HSE06 on r2SCAN geometries run on amorphous InGaZnO4, O atom (bonded to 1 Ga and 2 Zn; 3.68 Å from the defect) at an O vacancy (charge +2; the missing O was bonded to 2 Ga and 1 Zn; nearest metals Ga at 2.3 Å, Zn at 2.6 Å, Ga at 3.0 Å, Ga at 3.4 Å and Zn at 3.4 Å) (remark: such values missed their lab check; a learned potential made the glass) finished: ¹⁷O quadrupolar coupling constant C_Q = 5.66 MHz
HSE06 ΔSCF on r2SCAN geometries run on amorphous InGaZnO_x (In/Ga/Zn molar ratio 5/1/3), Zn atom (neighbours O at 1.87, 2.02 and 2.31 Å; H at 1.60 Å; nearest metal Zn at 2.88 Å; 1.6 Å from the defect) at an O vacancy holding one H (charge +1; as H on metal; the missing O was bonded to 3 In and 1 Zn; nearest metals Zn at 1.8 Å, In at 2.2 Å, In at 2.3 Å, In at 2.5 Å and In at 3.6 Å) (remark: not checked against measurements; a learned potential made the glass; without the cell's charged background, about 0.2 eV higher per unit of positive charge) finished: ΔBE(Zn 2p) relative to the Zn mean in the defect-free film = 0.83 eV
scalar-relativistic r2SCAN run on two-atom system of uncharged He and Os in free space, lowest electronic state found, positive if the Os end is positive finished: dipole moment at a separation of 2.4 Å = -0.75 D, dipole moment at a separation of 2.6 Å = -0.53 D, dipole moment at a separation of 2.8 Å = -0.37 D, dipole moment at a separation of 3 Å = -0.25 D
harmonic transition-state theory on RPBE//rev-vdW-DF2 run on transfer of one nitrogen atom from adsorbed MoONCl to the Mo/N-terminated β-Mo2N(001) surface to leave adsorbed MoOCl finished: log10 of the forward rate coefficient in s⁻¹ at 200 °C = -0.6, log10 of the forward rate coefficient in s⁻¹ at 300 °C = 1.8, log10 of the forward rate coefficient in s⁻¹ at 400 °C = 3.4, log10 k_b (s⁻¹ per site, unit coverages) at 300 °C = 1.9
B3LYP-D4/C-PCM run on second transition state in the aqueous oxidation of the Si-H bond of SiH(GeH3)2-H (a cluster model of SiGe) by H2O2, 3 further explicit waters, etchant at 1 mol/L, multistep oxidation; at this point: H-O forms, Si-H breaks and O-O breaks finished: Si–H distance to the leaving group = 1.545 Å, abs(ν_imag) = 552 cm-1
rev-vdW-DF2 run on the reaction H2* + F* → HF* + H* on Mo(110) precovered with 10.7 F per nm², 1.12 nm² cell (remark: this method missed its lab check on clean surfaces' barriers; an adsorbed state may be short-lived; the layer has a lower arrangement that the search missed) finished: E_a,rev (from separately adsorbed products) = 0.72 eV
rev-vdW-DF2//r2SCAN+rVV10 run on a-Si3N4 surface bearing 4.3 NH2 groups and 4.3 NH groups per nm², reaction RuO4 → RuO4* (in which the surface's Si-N bond parts) at a full inhibitor layer of pivalic acid (bound by tBuCOOH + NH2* → C5H9O2* + NH3; 3.4 per nm²), 1.16 nm² cell (remark: not checked against measurements; a structure isn't fully relaxed; from a constrained structure, not a true saddle; its edge-sharing tetrahedra may be unusually reactive; its electronic state is in doubt; one patch of a glass that a learned potential made; other bonds change too; the slab has a lower form) finished: reaction barrier from the adsorbed state = 4.23 eV
transition-state theory on HSE06-D3(BJ)//r2SCAN+rVV10 run on Cl-terminated Si(001)-(2×1) with one subsurface P atom directly below the reaction site, reaction SiCl2(g) + Cl* → SiCl3* (insertion in a surface bond) at a surface Si atom, 2.36 nm² cell (remark: not checked against measurements; its electronic state is in doubt) finished: log10 r (r in s⁻¹ per free site), from the gas phase at 1 Torr and 400 °C = 2.4, log10 r (r in s⁻¹ per free site), from the gas phase at 1 Torr and 600 °C = 2.2, log10 r (r in s⁻¹ per free site), from the gas phase at 1 Torr and 800 °C = 2.1, log10 r (r in s⁻¹ per free site), from the gas phase at 1 Torr and 1000 °C = 2.0, log10 of the rate constant in s⁻¹ from the start of the path at 400 °C = 10.6, log10 of the rate constant in s⁻¹ from the start of the path at 600 °C = 10.8
ωB97X-D3(BJ) run on gaseous SiF4(py)⁺, doublet, in loosely held pieces, cation of: tetrafluoro(pyridine)silicon finished: Hirshfeld charge of the silicon atom = 0.70 e, least positive Hirshfeld partial charge among the fluorine atoms = -0.17 e, most positive Hirshfeld charge on a single F atom = -0.15 e, net Hirshfeld spin population at the Si site = 0.01, lowest Hirshfeld spin population on a single F atom = 0.00, highest Hirshfeld-partitioned spin population at a single F center = 0.01
PBEsol + defect scattering theory run on RhAl (Pm-3m), interstitial Rh (remark: not checked against measurements; a host atom left its site as it relaxed) finished: residual resistivity increase per at.% of defects, dilute limit = 44.8 μΩ cm per at.%
HSE06 run on bromellite (beryllia), Li interstitial defect, charge +1 finished: Li self-force constant along the softest principal axis = 9.9 eV/Å², middle eigenvalue of the on-site force-constant matrix of Li = 14.7 eV/Å², on-site IFC of Li (stiffest axis) = 14.7 eV/Å²
HSE06 run on amorphous In_2Ga_1Zn_3O_x (remark: a learned potential made the glass) finished: fraction of the highest occupied orbital localized on In = 2 %, fraction of the highest occupied orbital localized on Ga = 0 %, fraction of the highest occupied orbital localized on Zn = 15 %, fraction of the highest occupied orbital localized on O = 83 %